{"compound": "MoN", "space_group": "Pnma", "system": "Cl trapped at a vacancy of N, Cl next to 6 Mo and 7 N", "method": "RPBE on rescaled r²SCAN geometries", "remark": "not checked against measurements; the small cell strains the interstitial, raising its energy", "interstitial Cl–vacancy binding energy without zero-point correction (positive = attractive) [eV]": 3.62, "energy released when the vacancy captures an interstitial Cl atom (positive if exothermic, with r²SCAN zero-point correction) [eV]": 3.62}
{"compound": "WSi2", "space_group": "I4/mmm", "system": "Cl trapped at a vacancy of W, Cl next to 5 Si", "method": "r²SCAN+rVV10 on rescaled r²SCAN geometries", "remark": "not checked against measurements", "interstitial Cl–vacancy binding energy without zero-point correction (positive = attractive) [eV]": 6.18, "energy released when the vacancy captures an interstitial Cl atom (positive if exothermic, with r²SCAN zero-point correction) [eV]": 6.20}
{"compound": "NbC (niobium carbide)", "space_group": "Fm-3m, No. 225", "system": "Cl at a vacancy trap on the Nb sublattice, 5 Nb and 9 C around the Cl atom, C of the host moved out of lattice position", "method": "RPBE on rescaled r²SCAN geometries", "remark": "not checked against measurements; the small cell strains the interstitial, raising its energy", "interstitial Cl–vacancy binding energy without zero-point correction (positive = attractive) [eV]": 5.02, "energy released when the vacancy captures an interstitial Cl atom (positive if exothermic, with r²SCAN zero-point correction) [eV]": 5.02}
{"compound": "Ti2AlN (titanium aluminum nitride)", "space_group": "P63/mmc, No. 194", "system": "Cl at a vacancy trap on the N sublattice, Cl coordinated by 6 Ti", "method": "r²SCAN+rVV10 on rescaled r²SCAN geometries", "remark": "not checked against measurements", "interstitial Cl–vacancy binding energy without zero-point correction (positive = attractive) [eV]": 2.51, "energy released when the vacancy captures an interstitial Cl atom (positive if exothermic, with r²SCAN zero-point correction) [eV]": 2.49}